Simulation summary

[r2SCAN] ScRhPt2 in P4/mmm, Mg substituting for Sc, 1 in 8: DOS near EF (about ±0.4 eV) = 0.765 states/eV per atom
[r2SCAN] monoclinic Co2Ge3O8 in C2/m (remark: doubtful): electron band mass = 1.46 mₑ
[LDA] rhombohedral RbCaCl3 (rubidium calcium chloride) in R3c, neutral interstitial rubidium, pure-element reservoirs, 30-atom supercell (remark: doubtful: it includes the strain energy of another functional's geometry): ΔEf = 0.97 eV
[SOGGA] Mg3YCu3 in P63/m, (0001) surface, 6.5 Å film (remark: doubtful: it includes the strain energy of another functional's geometry): surface energy per unit area = 1.19 J/m^2
[optB88-vdW] hexagonal GeTaW in P-62m: DOS near EF (about ±0.2 eV) = 0.345 states/eV per atom
[PBEsol] rhombohedral B5N3P2 in R3m: DOS near EF (about ±0.4 eV) = 0.046 states/eV per atom
[PBEsol] rhombohedral FeLiO6Ti2 in R3 (remark: not the ground state): incompressibility = 156 GPa
[AM05] orthorhombic Ag4GaSn3Sr2 in C222: DOS near EF (about ±0.4 eV) = 0.471 states/eV per atom